Computed values

Task: estimate the MACE-MPA-0 (machine-learned potential) result for NdMn6Si5Ge (P6mm).
Answer: Hill shear modulus 74.58 GPa, VRH-averaged elastic modulus E 184.3 GPa, highest Gamma-point phonon wavenumber of the calculated cell 401.6 cm-1, mixing enthalpy with respect to P6/mmm NdMn6Ge6 and P6/mmm NdMn6Si6 10.37 meV/atom, ν_VRH 0.236 and longitudinal wave velocity of the polycrystalline aggregate 5.830 km/s

Task: estimate the PBEsol result for tantalum monophosphide (I41md) (remark: doubtful).
Answer: Hill shear modulus 127.0 GPa, VRH-averaged elastic modulus E 319.6 GPa, elastic stiffness c11 390.6 GPa, elastic stiffness c12 168.8 GPa, elastic stiffness c13 138.3 GPa and elastic stiffness c33 322.9 GPa

Q: What does PBE give for Na2LiCo3O6 (C2/m)?
A: The Hill shear modulus is 85.33 GPa, the VRH-averaged elastic modulus E is 213.0 GPa, the ν_VRH is 0.248, the longitudinal wave velocity of the polycrystalline aggregate is 7.229 km/s and the transverse elastic wave velocity in the polycrystal is 4.183 km/s.

Task: estimate the PET-OMat-S (machine-learned potential) result for Rh2Co3CuNi2 (Fmm2).
Answer: Hill shear modulus 79.83 GPa, VRH-averaged elastic modulus E 208.7 GPa, highest Gamma-point phonon wavenumber of the calculated cell 297.6 cm-1 and mixing enthalpy with respect to Pmm2 RhCo2Ni and Pmm2 RhCu2Ni 43.55 meV/atom